| crystal | case | theory | remark | result |
|---|---|---|---|---|
| vacuum-separated ZrO₂ (100) slab containing 6 cation planes and constructed from the non-centrosymmetric orthorhombic structure (space group Pca2_1) | polar axis along [001], (2×1) surface cell, no adsorbates | r2SCAN+rVV10 | not checked against measurements; the k-mesh can miss a band edge | E_vac − E_CBM(bulk) averaged over both faces 3.40 eV |
| a free-standing (101) film of 8 cation layers cut from polar orthorhombic (Pca21) HfO2 | polar axis c, with 3 × (O replaced by NH) on each face per 36 Å² cell | one-shot HSE06 on r2SCAN+rVV10 orbitals and geometries | not checked against measurements; it may have no barrier to the lower form; sensitive to the arrangement of H; only metastable; the k-mesh can miss a band edge | E_vac − E_CBM(bulk) at the positive polar face -0.43 eV; bulk-referenced electron affinity (negative polarization face) 1.42 eV |
| free-standing Hf₀.₅Zr₀.₅O₂ slab (parent phase: monoclinic P21/c, orientation: (1̄11), cation layers: 5) | strained -1.5% along both in-plane axes, Hf and Zr on alternating atomic planes, nothing adsorbed | one-shot HSE06 on r2SCAN+rVV10 orbitals and geometries | not checked against measurements; the k-mesh can miss a band edge | electron affinity from the bulk band edge for the surface with the higher vacuum level 2.61 eV; electron affinity (EA) based on the bulk conduction band edge, on the side where the vacuum level is lower 2.57 eV |
| unsupported slab model of β-Ga₂O₃(2̄01) built from 6 cation layers of the C2/m crystal | indexing cell 12.2 × 3.0 × 5.8 Å, surface cell 2×1, HF coverage per face: 4 per 45 Å² | r2SCAN+rVV10 | not checked against measurements; sensitive to the arrangement of H; the k-mesh can miss a band edge | E_vac − E_CBM(bulk) averaged over both faces 3.88 eV |
| free-standing fluorite (Fm-3m) CeO₂(110) slab with 8 cation layers | HF uptake: 4 per 42 Å² per face | one-shot HSE06 on r2SCAN+rVV10 orbitals and geometries | not checked against measurements; sensitive to the arrangement of H; one-shot gaps come out too wide in this compound; the k-mesh can miss a band edge | electron affinity averaged over both surfaces 3.71 eV; calculated VBM–CBM gap (counting any surface states) 4.51 eV |
| unsupported w-GaN(101̄0) film (P6_3mc, 4 cation layers) | unpassivated | one-shot HSE06 on r2SCAN+rVV10 orbitals and geometries | not checked against measurements; the k-mesh can miss a band edge | E_vac − E_CBM(bulk) averaged over both faces 3.48 eV |
| free-standing brookite TiO₂(100) slab with 5 cation layers | Miller indices referred to a 9.2 × 5.4 × 5.1 Å cell, clean surface | one-shot HSE06 on r2SCAN+rVV10 orbitals and geometries | not checked against measurements; one-shot gaps come out too wide in this compound; the k-mesh can miss a band edge | electron affinity (E_vac − EC), higher-E_vac face 4.68 eV; E_vac − E_CBM on the side where the vacuum level is lower 4.52 eV; calculated VBM–CBM gap (counting any surface states) 4.23 eV |
| isolated Al₂O₃(001) slab of 4 cation layers built from the θ phase (C2/m) | Miller indices referred to a 11.8 × 2.9 × 5.6 Å cell, clean surface | r2SCAN+rVV10 | not checked against measurements; it may have no barrier to the lower form; only metastable; the k-mesh can miss a band edge | E_vac − E_CBM(bulk) averaged over both faces 2.12 eV |
| unsupported w-AlN(0001) film (P6_3mc, 6 cation layers) | cell: 2×2, cell area: 33 Å², adsorbates per cell: 3 × (F⁻ on positive face + H⁺ on negative face) | HSE06 on r2SCAN+rVV10 geometries | not checked against measurements; sensitive to the arrangement of H; the k-mesh can miss a band edge | E_vac − E_CBM(bulk) at the positive polar face 4.62 eV; bulk-referenced electron affinity (negative polarization face) -0.91 eV |